tetragonal Ti-Ta-Cr compound TiTa4Cr5 in #123 by LAK (remark: doubtful: it includes the strain energy of another functional's geometry) -> energy of formation 0.32 eV/atom
stannite Cu2ZnSiS4 in I-42m, +1.6% biaxial strain in the (110) plane by PET-OMat-S (machine-learned potential) -> energy relative to the unstrained cell 4.333 meV/atom, mean in-plane stress, positive in tension 2.322 GPa
orthorhombic yttrium iridium sulfide (Y4IrS3) in #65 by r²SCAN -> energy of formation -1.93 eV/atom
Pd2SnS6 in C2/m, on the lattice of Pd2GeS6 by LDA -> mean electron mass 0.61 m_e
tetragonal Sc-Fe compound Sc4Fe in #87, uniaxially strained by -1.5% along [001] by GGA-PBEsol -> volume 20.0 Å³/atom
wurtzite-stannite MgCu2SiSe4, uniaxially strained by +1% along [010] by CHGNet 0.3.0 (machine-learned potential) -> energy relative to the unstrained cell 0.152 meV/atom, uniaxial stress, positive in tension 0.212 GPa
trigonal Pb4 Se7 Te1 Zn4 in #156, in the unit cell of Cd4Zn4Se7Te by r2SCAN0 -> theoretical band gap 1.42 eV
orthorhombic Cd2 Pb3 S3 Se2 in #44, in the unit cell of Cd2Hg3S3Se2 by GW (G₀W₀@r2SCAN) -> theoretical band gap 0.89 eV
tetragonal Co-Pt compound Co5Pt4 in #139 by rSCAN -> theoretical band gap 0.00 eV
ScTlS2 in R-3m by GGA-PBEsol -> hole mass (harmonic mean over directions) 0.292 m_e, shear modulus (Hill average) 33.18 GPa, Young's modulus (Hill average) 83.47 GPa, elastic constant C11 101.9 GPa, elastic constant C12 29.34 GPa
cubic Mg-Mn-Co-Pt compound MgMnCoPt in #215 by BEEF-vdW -> net moment 1.07 μB/atom
cubic rubidium sodium samarium chloride (Rb2NaSmCl6) in #225, in the unit cell of Cs2NaSmCl6 by GGA-PBEsol -> theoretical band gap 0.00 eV